DFT results

| compound | case | method | bond length C-C (at the defect) [Å] |
|---|---|---|---|
| low quartz (silicon dioxide) | complex formed by a carbon-for-oxygen substitution and a carbon-for-oxygen substitution, charge -1, C1 symmetry | PBEsol at r2SCAN's lattice | 1.486 |